a shorted capacitor of wurtzite Al0.67Sc0.33N (0001) between Mo(110) electrodes, 8 cation planes thick, ordered alloy with zigzag chains of the rarer cation, bcc Mo strained to fit the film, abrupt single-domain model, with Nb in place of the metal of the electrode's first plane at its top interface, polarized toward the top interface | PBEsol on r²SCAN+rVV10 geometries (remark: not checked against measurements) | modification-induced shift of the top electron barrier height relative to the unmodified interface -0.07 eV